Simulation summary

[r²SCAN] orthorhombic B2 C14 Ca1 [No. 44], (010) surface (remark: may be polar): surface energy σ = 0.6 J/m2
[r²SCAN] SrOsRhP2 [I-4m2]: magnetic moment = 0.0 μB/atom
[r2SCAN, from the Fermi surface] trigonal Ca2 Na1 [No. 164]: average plasma frequency = 3.29 eV
[r²SCAN] rhombohedral K12 O6 Ta1 [No. 148]: rigidity modulus = 2 GPa, modulus of elasticity = 6 GPa
[r²SCAN] LaTa3O6 [P63/mcm]: density ρ = 9.52 g cm⁻³, E_hull (compound itself excluded from the hull) = 30 meV atom⁻¹, cohesive energy of the solid = 7.45 eV per atom
[r²SCAN] tetragonal Ba5 Nb2 O9 [No. 139]: formation energy from the elements = -3.0 eV per atom
[HSE] ZrSi2O6 [C2/c]: theoretical min. direct gap = 6.88 eV
[r2SCAN+rVV10] monoclinic As1 Ga3 S3 [No. 8]: compression modulus = 55 GPa